Computed values

Compound & Space group & System & Method & Remark & Result \\
\hline
Ta$_{2}$N (ditantalum nitride) & P$\bar{3}$m1 & randomly placed Ta vacancies, 6.1 per 100 lattice sites, or 9% of the Ta sites & PBEsol & - & crystallographic density D$_{x}$ 14.7 g cm⁻³; volume dilatation referred to a perfect lattice of as many sites (uncertain by no less than 0.5 percentage points) -1.8 % \\
unmodified ruthenium (0001) & - & ordered monolayer of the phosphonic acid C6H7O3P (R-PO(OH)2 → RPO3* + H2, R = phenyl) & BEEF-vdW on rev-vdW-DF2 geometries & not checked against measurements; a small difference, which magnifies errors & ΔE$_{rxn}$ per additional molecule for a coverage change from 3.17 to 3.97 nm⁻² (exothermic if negative) -2.5 eV; ΔE$_{rxn}$ per additional molecule for a coverage change from 3.97 to 4.54 nm⁻² (exothermic if negative) 0.1 eV \\
bare (100) surface of TiN & - & ordered monolayer of the thiol C8H18S (R-SH → RS* + ½ H2, R = octyl), 3.2 molecules per nm², 2 per cell & optB88-vdW on rev-vdW-DF2 geometries & this kind of calculation missed its lab check; such changes were mostly too negative; noisy by about 0.05 eV & Φ$_{coated}$ − Φ$_{uncoated}$ 1.01 eV \\
an isolated pair of neutral O and Y atoms & - & lowest electronic state found, relative to the separate atoms & scalar-relativistic Hartree-Fock & not checked against measurements & interaction energy at a separation of 1 Å 41.07 eV; interaction energy at a separation of 1.1 Å 22.60 eV; interaction energy at a separation of 1.2 Å 11.61 eV; interaction energy at a separation of 1.3 Å 4.873 eV; interaction energy at a separation of 1.4 Å 0.681 eV; interaction energy at a separation of 1.5 Å -1.874 eV \\
elementary step Mo(NH$_{2}$)F$_{2}$* → Mo(HF)(NH)F* on β-Mo$_{2}$N(001) with Mo/N termination & - & - & r²SCAN+rVV10//rev-vdW-DF2 & the same calculation in rev-vdW-DF2 missed its lab check & forward barrier E$_{a}$,fwd, referenced to the adsorbed reactant 1.71 eV \\
amorphous Al$_{2}$O$_{3}$ surface bearing 7.2 OH groups per nm² & - & reaction O-H* + GaCl3 → O-GaCl2* + HCl, 1.11 nm² cell, gas at 10 Pa & transition-state theory on HSE06-D3(BJ)//r²SCAN+rVV10 & r2SCAN+rVV10 missed its lab check on sticking probabilities; one patch of a glass that a learned potential made; other bonds change too; the saddle covers only part of the step; the slab has a lower form; with estimated vibrations & log10 of the backward rate constant (s⁻¹) at 250 °C 10.1; log10 of the probability of reaction per gas-surface collision at 250 °C 0.0 \\
interstitial boron just below the aluminum (111) surface & - & 2.0 B atoms/nm², most stable site 2.15 to 4.3 Å deep & BEEF-vdW on rescaled rev-vdW-DF2 geometries & the same calculation in rev-vdW-DF2 missed its lab check on pure metals; reference state: a whole plane shifted sideways, so it may depend on the slab's size & energy with respect to surface-adsorbed B -0.22 eV \\
amorphous HfO$_{2}$ with 6.7 × 10¹⁴ OH cm⁻² originally, after conversion of 0.8 × 10¹⁴ cm⁻² of them to F & - & reaction OH(surface) + 1/2 F2(g) → F(surface) + 1/2 O2(g) + 1/2 H2(g), 1.20 nm² cell & RPBE//r²SCAN+rVV10 & not checked against measurements; one patch of a glass that a learned potential made & mean energy of reaction for building up this coverage from zero -1.13 eV \\
Al-terminated Al$_{3}$Ta(110) with an adlayer of N atoms & - & 1.4 nm² cell & rev-vdW-DF2 & not checked against measurements; the surface itself rearranges; lies above a mixture of thinner and denser layers in rev-vdW-DF2 & average formation energy per adsorbate with respect to N$_{2}$ gas, 4.3 adsorbates/nm² -0.92 eV; average formation energy per adsorbate with respect to N$_{2}$ gas, 6.5 adsorbates/nm² -0.89 eV \\
vapor-phase ligand metathesis of Pt(CH$_{2}$CHCH$_{2}$)$_{2}$ with Zn(C$_{2}$H$_{5}$)$_{2}$ giving Pt(CH$_{2}$CHCH$_{2}$)(C$_{2}$H$_{5}$) and Zn(CH$_{2}$CHCH$_{2}$)(C$_{2}$H$_{5}$) & - & - & ωB97M-V//ωB97X-D3(BJ) & not checked against measurements; the saddle lies below the separated products & enthalpy barrier at 298 K with respect to the free reactants on the singlet potential energy surface 35.9 kJ/mol \\
TaN (tantalum mononitride) & P$\bar{6}$m2 & WC-type structure, under a constant hydrostatic pressure of 8 GPa, in tension along [2-1-10], other stresses relaxed, stress and strain counted from the hydrostatic state & r2SCAN & - & lateral strain ε$_{lat}$ parallel to [0001] at 15% axial extension -1.7 %; lateral strain ε$_{lat}$ parallel to [0001] at 17.5% axial extension -2.0 %; lateral strain ε$_{lat}$ parallel to [0001] at 20% axial extension -2.2 %; lateral strain ε$_{lat}$ parallel to [0001] at 22.5% axial extension -2.5 %; lateral strain ε$_{lat}$ parallel to [0001] at 25% axial extension -2.8 %; lateral strain ε$_{lat}$ parallel to [0001] at 26.2% axial extension -3.0 % \\
α-cristobalite SiO$_{2}$(101) with 4.9 single Si-OH groups per nm² & - & reaction O-H* + SiH3(NSi2H6) → O-SiH3* + disilazane (first ligand exchange), 1.63 nm² cell & transition-state theory on HSE06-D3(BJ)//r²SCAN+rVV10 & r2SCAN+rVV10 missed its lab check on barriers & log10 of the reaction rate per free site in s⁻¹ from the gas at 1 Torr and 100 °C -4.0; log10 of the reaction rate per free site in s⁻¹ from the gas at 1 Torr and 200 °C -3.2; log10 of the reaction rate per free site in s⁻¹ from the gas at 1 Torr and 300 °C -2.7; log10 of the reaction rate per free site in s⁻¹ from the gas at 1 Torr and 400 °C -2.3; log10 of the rate constant in s⁻¹ from the adsorbed state at 100 °C -0.4; log10 of the rate constant in s⁻¹ from the adsorbed state at 200 °C 2.1 \\
adsorbed CH$_{3}$CH$_{2}$CH on Si-terminated tetragonal MoSi$_{2}$(112) & - & - & optB88-vdW//rev-vdW-DF2 & the same calculation in rev-vdW-DF2 missed its lab check & formation energy w.r.t. CH$_{4}$(g) + H$_{2}$(g) 1.68 eV \\
Si(110), with one H on each top Si atom & - & etch step (*Si)(*SiH)SiF2 + HF(g) + H2O(g) → (*Si)SiF3 + *SiH2 + H2O(g) (HF breaking the Si-Si chain bond, with H2O as the proton's relay; once the site has reacted with 1 HF), 1.25 nm² cell & RPBE//r²SCAN+rVV10 & not checked against measurements & combined adsorption energy E$_{ads}$ of both molecules in the pre-reaction complex (negative if favourable) -0.38 eV; ΔE (separated reactants → separated products) -0.11 eV; reaction energy from separated reactants to separated products at the most favorable site found -0.17 eV; energy change on forming the adsorbed products from the separated reactants -0.17 eV; desorption energy E$_{des}$ of the volatile product 0.06 eV \\
GaN (gallium(III) nitride) & - & B–vacancy pair moving on the Ga sublattice, path: the lowest for long-range travel, charge -3 & r2SCAN & a rival form or path lies close; not checked against measurements & migration volume ΔV$_{m}$ = ∂E$_{m}$/∂P 6.5 Å^3; strain derivative of the migration barrier for biaxial strain in the (001) plane (tensile positive) -169 meV/%; lowest (signed) strain coefficient of the migration energy among orientations, under uniaxial tension along [100] -103 meV/%; (∂E$_{m}$/∂ε)_max over orientations, uniaxial stress along [100], tension positive -3 meV/% \\
bixbyite In2O3 & Ia-3 & Pt on In's site, S6-symmetric In site, charge +1, no free-carrier scattering, 1e20 defects/cm³ & HSE06 (partly with r²SCAN force constants) + T-matrix and Boltzmann transport & the same calculation in r2SCAN missed its lab check on dopants that give free carriers; the defect's scattering is probably a little low & lattice thermal conductivity κ$_{L}$ at 300 K including only the force-constant perturbation of the defect 12.2 W/m-K \\